Computed values

bixbyite In₂O₃, vanadium atom occupying an indium lattice site, In position of site symmetry C2, defect charge +2 by DFT (PBEsol) -> distance between V and its 2 nearest O neighbours 1.80 Å, longitudinal force constant ΦL(V–O) for the 2 O atoms nearest to V 10.8 eV/Å², distance from V to each of its 3rd to 4th closest O neighbors 1.83 Å, spring constant for stretching between vanadium and the 3rd to 4th closest oxygen atoms 8.6 eV/Å², vanadium–oxygen separation for the 5th to 6th closest neighbouring oxygen atoms 2.24 Å, radial spring constant between vanadium and the 5th to 6th closest oxygen atoms -1.4 eV/Å²